Computed values

## Ga2SeS (R3m), sheet, 1 layer
MACE-MPA-0 (machine-learned potential) results
remark: doubtful: it includes the strain energy of another functional's geometry
formation energy: -0.6 eV atom⁻¹

## Li3PS2Se2 (P-421m), (100) surface, 15.4 Å film
LDA results
computed Eg: 1.9 eV

## FeMn (Pm-3m, cubic), (110)-oriented surface, film 5.9 angstroms in thickness
r2SCAN results
remark: doubtful: two programs disagree under PBEsol
minimum interatomic distance: 2.428 Å

## CeCo2Si2 (I4/mmm), La substituting for Ce, 1 in 5
PET-OMat-S (machine-learned potential) results
substitution energy: 0.3 eV

## CdMnBr4, sheet
PBEsol results
computed Eg: 1.6 eV

## BiCl (C2/m, monoclinic), neutral vacancy on the Bi sublattice (V_{Bi}) (3-fold site), 24-atom supercell, Cl-rich conditions
MACE-MPA-0+D3(BJ) (machine-learned potential) results
formation enthalpy: -0.4 eV

## MgGeO3 (Cm, monoclinic), Si at the Ge position (Si_{Ge}) (6-fold site), sublattice concentration 1/6
PBEsol results
lattice constant a: 12.32 Å
lattice parameter b: 2.945 Å
cell parameter along the c axis: 6.025 Å
mean distance between the dopant and its 6 nearest neighbours: 1.854 Å
ΔV/V (per-atom volumes): -2.144 %

## TiAsTe (Immm, orthorhombic), (100)-oriented surface, film 7.1 angstroms in thickness
LDA results
work function Φ: 4.8 eV

## ordered Si0.5Ge0.25Sn0.25 (P3m1, trigonal), (11-20)-oriented surface, H-terminated 4.1 Å slab
r2SCAN results
ionisation energy: 5.6 eV

## HfSe (P-6m2, hexagonal), (11-20)-oriented surface, film 7.0 angstroms in thickness
r2SCAN results
E_surf: 1.5 J m-2

## ZrTa4C5 (C2/m, monoclinic), Mo at the Ta position (Mo_{Ta}) (site 2 of 2), sublattice concentration 1/12
PBEsol results
substitution energy: 1.5 eV

## In3SbP2 (I-4m2, tetragonal)
PBE+D3(BJ) results
formation energy: -0.1 eV atom⁻¹